- surface step H₂* + I* → HI* + H* on the mixed Al/Sc-terminated Al₃Sc(111) surface carrying 6.0 preadsorbed I per nm², 1.16 nm² of surface per periodic cell: rev-vdW-DF2 (remark: this method missed its lab check on clean surfaces' barriers; the barrier may be too high, as the path starts above the reactants' lowest state; it binds differently on the clean surface) energy of the transition state less that on the clean surface, both relative to the gas 0.52 eV
- iridium (Ir) (#225), He_i at the 1/2⟨110⟩ 60° dislocation, dislocation with b = 1/2⟨110⟩ lying along ⟨110⟩ in the (111) slip plane, defect–image distance 8.1 Å along the line: PBEsol distance of its best site from the core's centre 2.7 Å
- MoF₅ adsorbed on silicon-terminated Mo₃Si(110) after deposition of 17.7 at./nm² of silicon, 1.35 nm² of surface per periodic cell: r2SCAN+rVV10//rev-vdW-DF2 (remark: the same calculation in rev-vdW-DF2 missed its lab check on clean surfaces; the surface itself rearranges; the search may have missed a lower arrangement of the layer) adsorption energy (negative if bound) -2.45 eV
- rutile titanium dioxide, vanadium-for-Ti substitution, charge 0, spin 1/2, about C2v symmetry, nucleus: Ti with 6 O at 1.94 to 1.98 Å, 3.58 Å from the atom with the most spin, mean of 4 alike: HSE06 (remark: hardly checked against measurements for such a metal; its structure isn't quite that of the measured centre) isotropic ⁴⁷Ti hyperfine coupling a -2.11 MHz, axial ⁴⁷Ti hyperfine coupling b (A∥ = a + 2b) -0.29 MHz
- a free-standing (111) film of 5 cation layers cut from non-polar orthorhombic (Pbcn) Hf0.5Zr0.5O2, indexed on a 4.9 × 5.7 × 5.2 Å cell, Hf and Zr in alternate planes, with 2 × (O replaced by NH) on each face per 48 Å² cell: r2SCAN+rVV10 (remark: not checked against measurements; it may have no barrier to the lower form; sensitive to the arrangement of H; only metastable) mean bond length of N bound to 3 cations (at the face with the lower vacuum level) 2.09 Å, mean Bader charge of N bound to 3 cations (at the face with the lower vacuum level) -1.70 e, mean bond length of NH2 bound to 2 cations (at the face with the lower vacuum level) 2.28 Å, mean Bader charge of NH2 bound to 2 cations (at the face with the lower vacuum level) -0.62 e, mean bond length of O bound to 2 cations (at the face with the lower vacuum level) 1.99 Å, mean Bader charge of O bound to 2 cations (at the face with the lower vacuum level) -1.29 e
- rhombohedral lanthanum aluminate (#167), (Va_O–Cl_O) defect complex, lowest-energy structure on the migration pathway: PBEsol (remark: rough, as the host's stress is far from linear; the pair may not be bound; a rival form or path lies close; not checked against measurements) relaxation volume (charge +3, Fermi level at the valence band top) 16.2 Å³, relaxation volume (charge +3, Fermi level at the conduction band bottom) 12.7 Å³
- pristine Si(100) in the p(2×2) asymmetric-dimer structure, band of the C-C stretch of CH3 bonded to C (mixed with the N-C stretch of CH2 bonded to C and N; the 3rd highest in wavenumber of 3 such; 2 modes per cell) at the reacting site after the step Hf(NEtMe)4 → Hf(NEtMe)3* + NEtMe*, cell covering 1.2 square nanometres: rev-vdW-DF2 (remark: the product may have lower forms) harmonic wavenumber (intensity-weighted mean) 877 cm-1
- C₂H₂* dissociation to CHC* + H* over Si-terminated HfSi(210) (lattice constants b < c < a): rev-vdW-DF2 (remark: this method missed its lab check; the barrier may be too low, as DFT didn't follow the whole path) activation barrier from the adsorbed reactant 1.28 eV, energy of the transition state relative to the gas-phase reactant -1.13 eV
- initially bare tetragonal SrTiO3(001), TiO2-ended, after adsorbing 5.0 HBr per nm², 1.21 nm² cell: r2SCAN+rVV10 (remark: a rebuilt layer, which a real surface needn't reach) shift of the vacuum level from the unmodified surface (against the potential deep in the slab) 1.31 eV
- the reaction Al(C2H5)3* → Al(C2H5)2* + C2H5* on Al-terminated θ-CuAl2(001) precovered with 2.2 Me-amd per nm², 1.83 nm² cell, Me-amd: N,N'-dimethylacetamidinate: harmonic transition-state theory on optB88-vdW//rev-vdW-DF2 (remark: the same calculation in rev-vdW-DF2 missed its lab check on clean surfaces' barriers; the layer has a lower arrangement that the search missed; the barrier may be too high, as the path starts above the reactants' lowest state; the saddle has no imaginary mode on a rigid slab; the layer rearranges into a higher form than its reference, and a lower one may exist; may be too fast, as any rise to the separated fragments isn't counted) log10 of the reaction probability per collision from the gas (300 °C, if the layer doesn't block it) -0.7
- SiMe3(NMe2) adsorbed on bare 4H-SiC(11-20), undissociated, 0.93 molecules/nm²: r2SCAN+rVV10 (remark: at best metastable, as a reacted form is lower in r2SCAN+rVV10) deformation energy of the surface 0.48 eV, deformation energy of the adsorbate 0.62 eV, interaction energy of the deformed adsorbate and surface -2.87 eV, nonlocal dispersion term of the adsorption energy -0.60 eV
- zinc-blende indium phosphide (#216), Bi_In, net magnetization 1 μB (q = +1), 0 μB (q = 0): HISS + one-dimensional multiphonon theory with HSE06 coupling (remark: other routes probably dominate; such values missed their lab check badly, and real capture can be far faster) direct multiphonon capture cross-section at 300 K (electron capture at charge +1) 5.2e-19 cm²
- single hydrogen atom substituted into the copper lattice 2.5 Å beneath the (110) face, H off-centre in the vacancy, vacancy formation energy included: BEEF-vdW on rescaled rev-vdW-DF2 geometries (remark: the same calculation in rev-vdW-DF2 missed its lab check on pure metals) substitution energy (H taken from gaseous ½ H2, Cu returned to solid Cu) 1.31 eV, segregation energy (from the like site 3.7 Å deep, negative if this site is favored) -0.10 eV
- hydroxylated wurtzite ZnO(0001) (5.6 bridging OH/nm²), Cl atom (in Cl2Ga; bonded to Ga, and to Zn of the surface) of the adsorbed product of the step O-H* + GaCl3 → O-GaCl2* + HCl, at a coverage of 0.92/nm²: r2SCAN on r2SCAN+rVV10 geometries (remark: the slab has an unscreened polarization field; the product may have lower forms) Bader charge of Cl (ground state) -0.65 e, Bader charge of Cl (with the core hole, counting its charge) 0.04 e, adsorbate's gain of Bader electrons with the core hole (which overstates the charge transfer) 0.25
- ZrCp(NMe2)3 adsorbed on α-cristobalite SiO2(101) with 4.9 F per nm², undissociated, 0.61 molecules/nm²: r2SCAN+rVV10 (remark: at best metastable, as a reacted form is lower in r2SCAN+rVV10) net Bader charge on the adsorbate 0.05 e, vacuum level shift on adsorption -0.11 eV
- 2H-aluminum nitride, (Ti_Al–S_N) defect complex, q = +1, S = 1/2, approximate Cs symmetry: HSE06 net spin on all the Al atoms 0.06 electrons, net spin on all the N atoms 0.08 electrons, net spin on all the S atoms 0.02 electrons, net spin on all the Ti atoms 0.84 electrons
- monoclinic hafnium oxide (#14), (Liᵢ–Al_Hf) defect complex, charge +1, spin 1/2, about C1 symmetry, nucleus: Hf with 7 O at 2.05 to 2.23 Å, 2.2 Å from the atom with the most spin: PBEsol on HSE06 geometries net spin on the atom (in its Voronoi cell) -0.010 electrons
- Nb₄N₃ (#139), Fᵢ diffusion, at the rate-limiting saddle point for three-dimensional migration, F adjacent to 4 Nb and 3 N, host N shifted off the lattice sites, while at equilibrium F replaces one N and pushes it out: r2SCAN vibrational energy ħω of F in the fixed host (lower of two modes across the path) 49 meV, vibrational energy ħω of F in the fixed host (higher of two modes across the path) 75 meV
- the reactant complex of the gas-phase protolysis WO2Cl2 + CH3CH2OH → WO2(CH3CH2O)Cl + HCl, singlet: PBE0-D3(BJ)//ωB97X-D3(BJ) (remark: not checked against measurements) enthalpy at 298 K relative to the separated reactants -50.8 kJ/mol
- molybdenum mononitride (MoN) (#62), Cd_Mo, element-rich limits at μ_i = μ_i(pure element) or where a vacancy formation energy reaches zero, other compounds neglected: RPBE on r2SCAN geometries (remark: not checked against measurements; the perfect host can distort, which makes this less sure) solution energy (Mo-rich, Cd from bulk Cd) 3.23 eV, solution energy (N-rich, Cd from bulk Cd) 2.79 eV
- the aqueous equilibrium [MoO(OH)3(H2O)] + C4H6O6 ⇌ [MoO(C4H4O6)(OH)(H2O)2] + H2O, ligand, in any protonation state: L-tartrate: PBE0-D3(BJ)/SMD//B3LYP-D4 with no outer waters (remark: not checked against measurements, and ωB97M-V/SMD's mean absolute error on binding constants is 9.3 log units) log10 of the equilibrium constant at 25 °C 3.7
- fluorine-passivated α-Al₂O₃(0001) with 15.3 fluorine atoms per nm², ligand transfer F* + In(CH3)3 → CH3* + InF(CH3)2, which hands CH3 to a top Al atom (originally bonded to 3 O and 3 F), simulation cell with a 1.37 nm² cross-section parallel to the surface: transition-state theory on HSE06-D3(BJ)//r2SCAN+rVV10 (remark: r2SCAN+rVV10 missed its lab check on barriers; the products lie above the transition state) log10 of the rate constant of crossing the barrier in s⁻¹ (from the adsorbed state, 150 °C) -5.1, log10 of the rate constant of crossing the barrier in s⁻¹ (from the adsorbed state, 250 °C) -1.8, log10 of the rate constant of crossing the barrier in s⁻¹ (from the adsorbed state, 350 °C) 0.5
- substitutional C on the Si site with added H near the Si₄O₅N₂/Si(001) interface, distance from interface 1 into the Si: 3.5 Å: r2SCAN (remark: one site in one model; not checked against measurements) binding energy (positive if bound) relative to interstitial H 5.5 Å into the Si (Fermi level at the VBM of Si) 0.88 eV, binding energy (positive if bound) relative to interstitial H 5.5 Å into the Si (Fermi level at mid-gap of Si) 1.26 eV, binding energy (positive if bound) relative to interstitial H 5.5 Å into the Si (Fermi level at the CBM of Si) 1.32 eV
- amorphous In-Ga-Zn-O (In:Ga:Zn = 2:3:1), O atom (bonded to 2 In and 1 Ga at 1.85 to 2.21 Å), sample 3, generated by quenching, no defect introduced: r2SCAN (remark: such values missed their lab check; a learned potential made the glass) quadrupole coupling C_Q of ¹⁷O 4.72 MHz, field-gradient asymmetry η 0.71
- Sn(NMe2)4 adsorbed on bare TiN(111), ending in Ti, coverage 1.08 per nm², reacted: split into SnC6H16N3 (on Ti), C2H6N (on Ti) and 2 × H (on Ti), 1 Sn-N and 2 C-H bonds opened: vdW-DF2 shortest bond from adsorbate Sn to surface Ti 2.68 Å
- ruthenium monosilicide (RuSi) (#221), Sn_Si, element-rich limits at μ_i = μ_i(pure element) or where a vacancy formation energy reaches zero, other compounds neglected: r2SCAN (remark: not checked against measurements) solution energy (Ru-rich, Sn from bulk Sn) 1.95 eV, solution energy (Si-rich, Sn from bulk Sn) 2.22 eV
- a-Si₄O₅N₂, reaction Si-O + HCl → Si-Cl + H-O of one molecule with one Si-O bond, single typical site: bond length 1.64 Å, Si under attack with 3 O and 1 N neighbors, departing O with 2 Si neighbors and a bond angle of 117°: r2SCAN+rVV10 (remark: this method missed its lab check on reaction energies; a learned potential made the glass) reaction energy (from the free gas and the empty glass, negative if favourable) 1.22 eV
- a-InGaZnO₄, reaction In-O + H2S → In-SH + H-O of one molecule with one In-O bond, at a single 2.09 Å bond chosen for a low-lying transition state, where the attacked In has 5 O neighbours and the leaving O has 1 Zn and 2 In neighbours at 93° and 132° to that bond, in the product: r2SCAN+rVV10 (remark: a learned potential made the glass; other bonds change too; the molecule falls apart with next to no barrier) distance from the attacked In to the leaving O 4.12 Å, distance from the attacked In to the molecule's S 2.53 Å, distance from the molecule's S to the transferred H 2.48 Å, distance from the leaving O to the transferred H 0.97 Å
- gas-phase dissociation Zr(NMe2)3(O2CH)⁻ → Zr(NMe2)3⁻ + O2CH: ωB97M-V//ωB97X-D3(BJ) (remark: not checked against measurements; the ion is at best metastable) dissociation energy at 0 K 5.54 eV
- Al(N(CH3)2)3 adsorbed on Al/Ni-terminated NiAl(110) precovered with 6.1 Cl per nm², 1.64 nm² cell: rev-vdW-DF2 (remark: this method missed its lab check on clean surfaces; the search may have missed a lower arrangement of the layer) adsorption energy (negative if bound) -2.40 eV, change in adsorption energy from the clean surface (positive if weaker) 0.17 eV
- the reaction CH3CH(CH2)OH* → CH3C(CH2)OH* + H* on W(110): harmonic transition-state theory on r2SCAN+rVV10//rev-vdW-DF2 (remark: the same calculation in rev-vdW-DF2 missed its lab check on barriers) log10 of the forward rate constant in s⁻¹ (200 °C) 12.2, log10 of the forward rate constant in s⁻¹ (300 °C) 12.2, log10 of the forward rate constant in s⁻¹ (400 °C) 12.2, log10 of the backward rate constant in s⁻¹ (300 °C, per site at unit coverages) 4.0
- amorphous Ga-Zn mixed oxide with a molar Ga-to-Zn ratio of 1:1, Zn atom (bonded to 4 O at 1.88 to 2.11 Å), sample 5, generated by quenching, no defect introduced: HSE06 on r2SCAN geometries (remark: such values missed their lab check; a learned potential made the glass) quadrupole coupling C_Q of ⁶⁷Zn 22.6 MHz